crystal; symmetry; case; functional; remark; result
Ru(CO)5 on Ru(0001); -; -; detailed balance with unit sticking on rev-vdW-DF2; "this method missed its lab check on binding energies; a ligand is bound by another atom than usual; some starts fell apart, so it may be short-lived"; "log10 k_des (s⁻¹) at 200 °C -28.8; log10 k_des (s⁻¹) at 300 °C -20.4; log10 k_des (s⁻¹) at 400 °C -14.5"
amorphous In-Ga-Zn oxide (In:Ga:Zn = 2:1:1); -; "In atom (bonded to 6 O; 3.64 Å from the defect) at an O vacancy holding one H (charge -1; as H on metal; the missing O was bonded to 1 Ga and 2 Zn; nearest metals Zn at 1.6 Å, Ga at 1.6 Å, Zn at 2.6 Å, Zn at 2.7 Å and Zn at 3.4 Å)"; HSE06 on r²SCAN geometries; "such values missed their lab check, which had only other elements; a learned potential made the glass; it may ionize in a larger cell; metals trap two of the electrons, and in HSE06 such forms are almost never as stable as charge +1"; C_Q(¹¹⁵In) -123 MHz
O vacancy close to the o-Hf0.5Zr0.5O2(100)/a-SiO2 heterointerface; -; in orthorhombic Hf0.5Zr0.5O2, 1.8 Å from interface 1; HISS; "one site in one model; one charge is only metastable; the defect moves or rebonds away from this site; the same calculation in HSE06 missed its lab check"; trap level E_t(+2/+1) referenced to E_V of orthorhombic Hf0.5Zr0.5O2 6.71 eV
H at an interstitial site in low-density amorphous InGaZnO4, ρ = 4.75 g cm⁻³; -; 168-atom supercell, sample 6; HSE06 + transition-state theory with r²SCAN prefactors; "a learned potential made the glass; the activation energy is too high, to judge by measurements"; "log10 of the defect diffusion coefficient in cm²/s at 100 °C, with the Fermi level at the CBM and trapping at charge -1 -20.1; log10 of the defect diffusion coefficient in cm²/s at 200 °C, with the Fermi level at the CBM and trapping at charge -1 -16.3; log10 of the defect diffusion coefficient in cm²/s at 300 °C, with the Fermi level at the CBM and trapping at charge -1 -13.7"
Mg_3 cluster on the clean wurtzite ZnO(10-10) surface; -; without surface reaction; PBEsol; "the same calculation in r2SCAN+rVV10 missed its lab check; a larger cell may hold a lower, longer shape; rests on an intact structure that is metastable against reacting with the surface"; heaped or upright form energy, taken relative to the flat-lying form 0.47 eV
rhombohedral LAO; -; point defect P_La; r²SCAN with HSE06 band edges; a further charge may be stable; "highest stable charge state 2 e; minimum stable charge state 0.00 e"
aminated m-HfO2(001) with 3.8 bridging NH2/nm² and 3.8 bridging OH/nm²; -; "surface Hf atom (bonded to 5 O and N, and to C of the adsorbate; 1.3 Å below the adsorbate-free surface's top heavy atom) beside intact adsorbed CO, coverage 0.95 × 10¹⁴ cm⁻²"; HSE06 ΔSCF on r²SCAN+rVV10 geometries; "its lab check passed, but had no case like this; the surface is metastable, as it has a lower form; its calibration, in a metal, may not carry over; less sure for a transition metal in a compound"; E_B(Hf 4f7/2) (adsorbate-free surface E_vac = 0, calibrated to one experimental line) 20.59 eV
Ge(110) with a full H monolayer, one per outermost Ge, plus 26.5 adsorbed O per nm²; -; reaction H2O(g) → O(surface) + H2(g), 1.36 nm² surface cell; RPBE//r²SCAN+rVV10; "r2SCAN+rVV10 missed its lab check on metals; a rebuilt layer, which a real surface needn't reach"; average reaction energy from zero to this coverage 0.21 eV
cobalt (Co); P63/mmc, No. 194; pure shear stress on the (10-10) plane in the [-12-10] direction; RPBE; -; true shear stress at a shear strain of 14% 5.80 GPa
clean RuO2(110) surface; -; ordered monolayer of the carboxylic acid C7H6O2 (R-COOH → RCOO* + H*, R = phenyl, H* on a surface anion), packing density 3.4 molecules/nm², 2 per supercell; BEEF-vdW on rev-vdW-DF2 geometries; "not checked against measurements; r2SCAN+rVV10's magnetism here may be an artefact"; Φ_bare 5.79 eV
freestanding (0001)-oriented film of wurtzite GaN (P63mc, 6 cation layers thick); -; (2×2) cell, F⁻(ads) on the + face, H⁺(ads) on the − face, 4 of each per 35 Å²; r²SCAN+rVV10; "not checked against measurements; the relaxation didn't fully converge"; "layer-averaged bond length for cation layer 1 (layer 1 at the positive polar face) 2.030 Å; layer-averaged bond length for cation layer 2 (layer 1 at the positive polar face) 1.949 Å; layer-averaged bond length for cation layer 3 (layer 1 at the positive polar face) 1.950 Å; layer-averaged bond length for cation layer 4 (layer 1 at the positive polar face) 1.950 Å; layer-averaged bond length for cation layer 5 (layer 1 at the positive polar face) 1.952 Å; layer-averaged bond length for cation layer 6 (layer 1 at the positive polar face) 1.939 Å"
In-Ga-Zn oxide (amorphous, 5:1:3 metal atomic ratio); -; In atom (bonded to 6 O at 2.12 to 2.36 Å), non-defective cell, melt-quench realization 5; r2SCAN; "such values missed their lab check, which had only other elements; a learned potential made the glass"; "C_Q(¹¹⁵In) 113 MHz; electric-field-gradient (EFG) asymmetry η 0.52"
amorphous ternary oxide containing gallium and zinc in a mole ratio of 5 to 1; -; "O atom (bonded to 3 Ga; 2.89 Å from the defect) at interstitial H (charge +1; as a hydroxyl; nearest metals Ga at 2.4 Å, Ga at 2.4 Å, Ga at 2.8 Å, Zn at 2.9 Å and Ga at 3.0 Å)"; LAK on r²SCAN geometries; "such values missed their lab check; a learned potential made the glass"; electric quadrupole coupling constant C_Q of the O-17 nucleus 5.79 MHz
pristine (111) facet of Rh; -; ordered monolayer of the phosphonic acid C6H7O3P (R-PO(OH)2 → RPO3H* + ½ H2, R = phenyl), packing density 4.02 molecules/nm², 2 per supercell; rev-vdW-DF2; "this kind of calculation missed its lab check; such tilts were far too large"; average tail tilt angle from the surface normal 29.5 deg
amorphous HfO2 on monolayer MoS2; -; "O atom (bonded to 2 Hf at 1.92 to 1.96 Å with an angle of 137°; 4.7 Å from the defect's centre; 6.5 Å into the amorphous HfO2 from the other interface) at an O vacancy (charge 0; 5.1 Å into the amorphous HfO2 from the interface) in a stack"; HSE06 on HSE06+D3(BJ) geometries; one small model of the interface; ground-state O partial charge from intrinsic atomic orbitals -0.72 e
MoI4(a) → MoI3(a) + I(a) on the Mo(110) surface with a preadsorbed zinc density of 14.3 atoms/nm²; -; surface cell area 1.12 nm²; rev-vdW-DF2; -; "Mo-I separation at the saddle point for the dissociating bond 4.07 Å; abs(ν_imag) at the TS, rigid slab 26 cm⁻¹; Q_ads^TS (Bader, net) -0.95 e; ZPE correction to E_a,fwd -0.01 eV"
amorphous In-Zn oxide (In:Zn = 1:2); -; "Zn atom (bonded to 4 O and 1 H; to 4 O without the defect; 2.12 Å from the defect) at interstitial H (charge -1; as H on metal; nearest metals Zn at 1.6 Å, In at 1.9 Å, Zn at 2.1 Å, Zn at 2.6 Å and Zn at 3.2 Å)"; r2SCAN; "such values missed their lab check; a learned potential made the glass; usually not the lowest form at this charge"; "⁶⁷Zn C_Q -19.7 MHz; electric-field-gradient (EFG) asymmetry η 0.38"
cleavage of the Sc-O bond in Sc(OH)2(H2O)-OSi(OH)3 (a model cluster for Sc silicate) by aqueous H3PO4; -; 1 M etchant, 3 more waters treated explicitly, bond from the metal to the incoming group forms first; r²SCAN-D4/SMD//B3LYP-D4; "this method missed its lab check; the change with temperature is unreliable; the metal has fewer neighbors than in many solids, so may react far more easily than its film; the metal may hold too few waters; ωB97M-V's barriers on metals are below measured ones; forms with a further bridge, which can be much lower, were left out"; "base-10 logarithm of the per-bond Eyring rate in s⁻¹ at 80 °C and an etchant concentration of 1 mol L⁻¹ 5.9; base-10 logarithm of the per-bond Eyring rate in s⁻¹ at 160 °C and an etchant concentration of 1 mol L⁻¹ 7.1"
niobium metal (Nb); Im-3m, No. 229; bound vacancy–fluorine pair; r²SCAN+rVV10 on rescaled r²SCAN geometries; not checked against measurements; "log₁₀(N_vac/N_host) for a trapped F fraction of 0.5 at T = 100 °C -23.1; log₁₀(N_vac/N_host) for a trapped F fraction of 0.5 at T = 400 °C -13.0; log₁₀(N_vac/N_host) for a trapped F fraction of 0.5 at T = 800 °C -8.3"
amorphous SiO2 surface with 4.1 OH groups per nm²; -; band of the O-H stretch of OH bonded to Si (2 modes per cell) at the reacting site before the step O-H* + SiMe3(NEt2) → O-SiMe2(NEt2)* + CH4, cell area 1.5 nm²; PBEsol; "such values missed their lab check in r2SCAN+rVV10; one small patch, and a learned potential made the glass"; intensity-weighted average harmonic wavenumber 3743 cm⁻¹
gaseous FeCl2(CO)2; -; name: dicarbonyldichloroiron; binary-encounter-Bethe (BEB) theory on Hartree-Fock orbitals with an ωB97M-V threshold; not checked against measurements; "total electron ionization cross section at 10 eV 0.0158 Å²; total electron ionization cross section at 12 eV 0.172 Å²; total electron ionization cross section at 15 eV 1.73 Å²"
zinc blende ZnS; -; point defect V_Zn, M_tot = 1 μ_B at q = -1, M_tot = 0 μ_B at q = -2; DD-r²SCAN; "one charge is never the lowest (negative U); such values missed their lab check"; "vertical photoluminescence energy for electron capture at charge -1 2.37 eV; vertical electron photoionization energy of the defect in charge state -2 3.13 eV; vertical emission energy for radiative capture of a hole by the defect in charge state -2 0.80 eV; vertical excitation energy from the VBM to the defect level, initial charge state -1 1.57 eV"
aqueous [WO3(C2H4NO2)2]²⁻; -; "distorted octahedral, singlet, ligand bound by 2 amine N and 1 carboxyl O; ligand, in any protonation state: glycinate"; ωB97M-V/SMD//B3LYP-D4 with no outer waters; -; "HOMO energy level (E_HOMO) -9.655 eV; lowest unoccupied MO energy (orbital may be spatially diffuse) 0.990 eV; continuum solvation energy -821.9 kJ mol⁻¹; dipole moment about the center of mass 5.70 D"
In-substituted CdTe (F-43m, 1.56% In occupancy on the Cd site, 2.3×10²⁰ cm⁻³); -; periodically arranged neutral impurities, cell dimensions from r2SCAN+rVV10 for the undoped crystal, no spin-orbit interaction; r2SCAN; "not checked against measurements; one dopant per cell can't show mixed charge states"; free electrons per dopant 1
theta-tantalum mononitride; -; diffusion of the P_N-V_N complex, path: the lowest for long-range travel within one plane; RPBE; "a rival form or path lies close; a doubtful electronic state; not checked against measurements"; "minimum eigenvalue of ΔP_ij = P_ij(saddle) − ⟨P_ij(ground state)⟩, averaged over orientations, P being the elastic dipole tensor (positive for expansion) -0.2 eV; middle eigenvalue of ΔP = P_saddle − ⟨P_ground state⟩, with ⟨ ⟩ the average over orientations (positive for lattice expansion) -0.2 eV; highest principal value of the activation elastic dipole tensor (saddle point minus orientation-averaged ground state, positive for expansion) 10.6 eV"
zinc blende cadmium telluride; -; point defect Sb_Cd, M_tot = 1 μ_B at q = +2, M_tot = 0 μ_B at q = +1; DD-r²SCAN; -; "(2+/1+) level relative to the valence band maximum 0.18 eV; (2+/1+) level's depth below the conduction band minimum 1.62 eV"
bare AlN(10-10); -; ordered monolayer of the carboxylic acid C7HF5O2 (R-COOH → RCOO* + H*, R = pentafluorophenyl, H* on a surface anion); rev-vdW-DF2; this kind of calculation missed its lab check; most favourable monolayer density in terms of energy per molecule (of 2.59, 3.24 and 4.32) 3.24 molecules/nm²
La/H co-doped o-Hf0.5Zr0.5O2 (nonpolar Pbcn, La on 3.12% of cation sites, H on 1.56% of anion sites); -; cell and ions relaxed to zero stress, single Zr16Hf15LaO63H SQS cell; HSE06 on r²SCAN+rVV10 geometries; not checked against measurements; calculated E_gap (counting any defect levels) 6.03 eV
short-circuited Rh/PbZr0.5Ti0.5O3/Rh heterostructure (tetragonal P4mm film, all layers (001)-oriented); -; 17 cation planes thick, terminated by PbO, ordered solid solution, fcc rhodium strained to fit the film, single domain; r²SCAN+rVV10; not checked against measurements; "minimum in-plane principal strain applied to the electrode to match the film (positive for tension) -6.0 %; maximum principal strain of the electrode matched to the film (tensile positive) -6.0 %"
H adatom on F-precovered (5.1 per nm²), Si-terminated PtSi(011) (axes b < a < c); -; surface cell area 1.58 nm²; rev-vdW-DF2; -; "net QTAIM charge on the adsorbate -0.04 e; work-function difference between the surface with and without the adsorbate -0.01 eV; maximum harmonic vibrational wavenumber of the adsorbate 1980 cm⁻¹"
hydroxylated rutile SnO2(110) with 4.7 terminal and 4.7 bridging OH per nm², after replacement of 7.0 OH per nm² by Br; -; 1.29 nm² surface cell; r²SCAN+rVV10; "from a provisional projection; sensitive to the slab's thickness"; "initial-state average ICOHP of the back bonds to O left unbroken, for surface Sn that gains 1 added Br neighbors -4.64 eV; mean ICOHP of the intact Sn–O back bonds after modification, for surface Sn bonded to 1 added Br -4.61 eV"
a bilayer of ZrSSe (Se-Zr-S from the bottom) on SnSe2 with its upper layer shifted 7/12 of the cell's long diagonal from AbC CaB stacking; -; sites lettered from the bottom, anions in capitals, strained to a common lattice, AbC AbC is at 1/3; r²SCAN+rVV10; not checked against measurements; "total energy relative to the AbC AbC-stacked bilayer 20.12 meV per unit cell; vertical distance between the nearest atomic planes of adjacent layers 3.238 Å; change in electrostatic potential from the bottom vacuum to the top vacuum 100.5 mV"